Computed values

Li2GeWO6 (R-3) by PBE -> formation energy from the elements -1.99 eV per atom
CuSnO2 (P4mm), 2D sheet, 1 layer by PBE+D3 -> electron work function 4.84 eV